According to r2SCAN meta-GGA, Pb2Sn4S4TeSe (Cm) has an average volume per atom of 29.8 Å3/atom.
According to DFT-LDA, SrSbO2Cl (Cmcm) has a lowest optical-branch frequency at the BZ center (negative for an imaginary mode) of 110.3 cm⁻¹.